formula, symmetry, system, method, "near-Fermi-level density of states (DOS, window half-width ≈ 0.2 eV) [states/eV per atom]"
Pd2Au2Ag3, C2/m, -, HISS, 0.222
MoVC2, P-3m1, "(10-10) surface, 9.9 Å thick film", r2SCAN+D3(BJ)-ATM, 0.606